* antifluorite diberyllium boride [Fm-3m, no. 225], spin-orbit: if heavy: r²SCAN α²F-weighted log-average phonon energy from r2SCAN, including any correction for SOC 57.6 meV, clean-limit London penetration depth (r2SCAN, with any spin-orbit correction) 27 nm, r2SCAN superconducting coherence length in the clean limit, including any spin-orbit correction 100 nm, spread of the SC gap Δ(k) over the FS (r2SCAN, incl. any SOC correction) 9 %, electron–phonon coupling constant times mean square phonon energy (r2SCAN, including any spin–orbit correction) 2314 meV²